Calculated properties

We ran r2SCAN on MgPt₆Sb [P4/mmm, #123] and found that its ħω_p (intraband, unscreened) is 3.38 eV, its lowest bulk plasmon energy is 22.82 eV, its solar absorptivity of the opaque material is 41 %, its visible light transmittance of a 10 nm film is 12 %, its hyperbolic bandwidth is 0.00 eV and its average interband contribution to Im(ε) in the 800–2500 nm range is 30. When BaPtIn₂Sn [I4mm, #107] is calculated with r2SCAN, the ħω_p (intraband, unscreened) is 4.90 eV, the minimum unscreened plasma energy over polarizations is 4.69 eV, the lowest bulk plasmon energy is 11.17 eV, the plasmonic quality factor −ε1/ε2 at 633 nm is 0.17, the solar absorptivity of the opaque material is 42 % and the visible light transmittance of a 10 nm film is 27 %. When Hf₄Co₇Si₆ [Im-3m, #229] is calculated with r2SCAN, the ħω_p (intraband, unscreened) is 1.40 eV, the lowest bulk plasmon energy is 20.37 eV, the solar absorptivity of the opaque material is 46 %, the visible light transmittance of a 10 nm film is 21 % and the average interband contribution to Im(ε) in the 800–2500 nm range is 18. We ran r2SCAN on YTi2Co3 [P4/mmm] and found that its ħω_p (intraband, unscreened) is 3.57 eV, its minimum unscreened plasma energy over polarizations is 2.33 eV, its lowest bulk plasmon energy is 14.40 eV, its solar absorptivity of the opaque material is 47 %, its visible light transmittance of a 10 nm film is 19 % and its hyperbolic bandwidth is 0.00 eV. When Ba₃Zn₃Ga₂ [Cmcm, #63] is calculated with r2SCAN, the ħω_p (intraband, unscreened) is 2.78 eV, the minimum unscreened plasma energy over polarizations is 1.74 eV, the lowest bulk plasmon energy is 9.67 eV, the solar absorptivity of the opaque material is 48 %, the visible light transmittance of a 10 nm film is 32 % and the hyperbolic bandwidth is 0.00 eV. When Ba₂BiTe₄ [C2/m, #12] is calculated with r2SCAN+rVV10, the ħω_p (intraband, unscreened) is 3.39 eV, the minimum unscreened plasma energy over polarizations is 0.78 eV, the lowest bulk plasmon energy is 12.18 eV, the solar absorptivity of the opaque material is 53 %, the visible light transmittance of a 10 nm film is 38 % and the hyperbolic bandwidth is 0.58 eV. We ran r2SCAN on Mg₂Pt₉Sb [P4/mmm, #123] and found that its ħω_p (intraband, unscreened) is 3.85 eV, its minimum unscreened plasma energy over polarizations is 2.89 eV, its lowest bulk plasmon energy is 19.28 eV, its solar absorptivity of the opaque material is 38 %, its visible light transmittance of a 10 nm film is 13 % and its hyperbolic bandwidth is 0.00 eV. When CeNi₂Si₂ [I4/mmm, #139] is calculated with r2SCAN, the ħω_p (intraband, unscreened) is 3.53 eV, the minimum unscreened plasma energy over polarizations is 3.31 eV, the lowest bulk plasmon energy is 16.05 eV, the plasmonic quality factor −ε1/ε2 at 633 nm is 0.32, the solar absorptivity of the opaque material is 45 % and the visible light transmittance of a 10 nm film is 41 %.